HBr on Mo(110) was studied in rev-vdW-DF2, where its shortest Br–Mo bond length between adsorbate and surface equals 2.72 Å and its length of the Br–H bond in the adsorbed state equals 1.51 Å.
Within optB88-vdW//rev-vdW-DF2, the reaction Al(N(CH3)2)2(EtCp)* → Al(N(CH3)2)(EtCp)* + N(CH3)2* on Al/Ni-terminated NiAl(110) (remark: the same calculation in rev-vdW-DF2 missed its lab check) is found to have an activation barrier relative to the adsorbed reactant of 0.66 eV and a transition-state energy relative to the gas-phase reactant of -2.06 eV.
the gas-phase reaction YMe3 + NH3 → YMe2(NH2) + CH4 was studied in r2SCAN-D4//PBE0-D3(BJ) (remark: not checked against measurements; the reactants first form a complex; the barrier from the reactants' complex may be much higher), where its enthalpy of activation at 298 K (one step, relative to separated reactants) equals -75.3 kJ mol⁻¹.
Within HSE06 on r2SCAN geometries, an In atom (bonded to 6 O at 2.04 to 2.40 Å) in amorphous InGaZnO$_4$ quenched at 3 K/ps (undefected host, quenched structure no. 1) (remark: such values missed their lab check, which had only other elements; a learned potential made the glass; the sign means little, as η is near 1) is found to have a QCC C_Q for In-115 of -223 MHz.
A Ga atom (neighbours O at 1.88, 1.88, 1.93 and 1.97 Å; H at 1.69 Å; nearest metal Ga at 2.79 Å; 1.69 Å from the defect) at interstitial H (charge -1; as H on metal; nearest metals Ga at 1.7 Å, Ga at 1.8 Å, Ga at 2.3 Å, Ga at 2.8 Å and In at 3.3 Å) in a-In-Ga-O (cation ratio In:Ga = 1:5) was studied in r2SCAN ΔSCF (remark: not checked against measurements; a learned potential made the glass; usually not the lowest form at this charge; without the cell's charged background, about 0.2 eV higher per unit of positive charge), where its ΔBE(Ga 2p) relative to the Ga mean in the defect-free film equals -0.43 eV.
Within DFT (r2SCAN), an In atom (bonded to 5 O; 3.04 Å from the defect) at interstitial H (charge +1; as a hydroxyl; nearest metals Ga at 2.6 Å, In at 2.6 Å, In at 2.6 Å, In at 3.0 Å and Zn at 3.2 Å) in amorphous multicomponent oxide with In, Ga and Zn cations in a mole ratio of 3:1:1 (remark: not checked against measurements; a learned potential made the glass; without the cell's charged background, about 0.2 eV higher per unit of positive charge; with the core hole its sign may differ) is found to have an In 1s XPS binding energy shift (initial-state approximation) referenced to the mean of all In sites in the defect-free film of 0.21 eV and an initial-state ΔBE(In 1s) vs. the same atom without the defect of 0.03 eV.
Ru(dmpd)2 adsorbed on Ru(0001) precovered with 3.8 NH per nm² (1.59 nm² cell, dmpd: 2,4-dimethylpentadienyl) was studied in rev-vdW-DF2, where its shortest C–Ru bond length between adsorbate and surface equals 2.20 Å, its shortest H–Ru bond length between adsorbate and surface equals 1.95 Å, its length of the C–H bond in the adsorbed state equals 1.15 Å, its longest carbon-carbon bond length in the adsorbate equals 1.51 Å, its length of the Ru–H bond in the adsorbed state equals 2.01 Å and its largest Ru-C bond length inside the adsorbate equals 2.24 Å.
Within rev-vdW-DF2//r2SCAN+rVV10, the reaction W(CO)6 → W(CO)5* + CO at a full inhibitor layer of (dimethylamino)trimethylsilane (bound by SiMe3(NMe2) + H* → SiC3H9* + C2H7N; 2.7 per nm²), less one molecule per cell, on amorphous Al$_2$O$_3$ surface with an OH density of 7.2 nm⁻² (surface cell area 1.11 nm²) (remark: not checked against measurements; one patch of a glass that a learned potential made; the slab has a lower form) is found to have a transition-state energy relative to the separated reactants of 0.97 eV, an activation barrier from the adsorbed state of 1.47 eV, a shift of the transition-state energy by the inhibitor, inhibited less uninhibited surface, each at its best site of 0.28 eV, an energy change of reaction from isolated reactants to adsorbed products of 0.09 eV and a reaction energy to the fully separated products, referenced to the separated reactants of 0.31 eV.
the gas-phase reaction ReCp(CO)2(OH2) → ReCp(CO)(OH2) + CO was studied in ωB97M-V//PBE0-D3(BJ) (remark: not checked against measurements), where its bond dissociation enthalpy (BDE) at 298 K equals 248.9 kJ mol⁻¹, its reaction Gibbs energy, Δ$_r$G, at T = 298 K and p = 1 bar equals 199 kJ mol⁻¹, its reaction Gibbs energy, Δ$_r$G, at T = 500 K and p = 1 bar equals 165 kJ mol⁻¹ and its reaction Gibbs energy, Δ$_r$G, at T = 700 K and p = 1 bar equals 131 kJ mol⁻¹.
Within r2SCAN-D4/SMD//B3LYP-D4 with no outer waters, the aqueous conversion of [MnCl2(H2O)4] (octahedral, sextet) to [MnCl2(H2O)2] (tetrahedral, sextet) (balanced by liquid water) (remark: not checked against measurements) is found to have a standard-state Gibbs free energy change (25 °C) of 3.3 kJ mol⁻¹.
Tantalum vacancy ($\mathrm{V_{Ta}}$) diffusion in TaN [P$\bar{6}$2m, No. 189] (diffusion of a constituent element) was studied in RPBE on r2SCAN geometries (remark: not checked against measurements; activation energies built on it missed their lab check), where its in-plane migration barrier, (001) plane equals 3.31 eV and its upper bound on the barrier to 3D long-range migration, E$_m$ equals 3.67 eV.
Within rev-vdW-DF2, H atom transfer from adsorbed AlH(CH$_3$)$_2$F to the Al-terminated Al$_3$Ti(110) surface, leaving Al(CH$_3$)$_2$F* is found to have a transition-state Al–H bond length for the bond being broken of 2.06 Å, a rigid-slab imaginary frequency at the first-order saddle point, given as a positive number of 178 cm⁻¹, a q$_{ads}$(TS), net Bader charge of -1.60 e and a change in forward activation energy on including zero-point energy of -0.06 eV.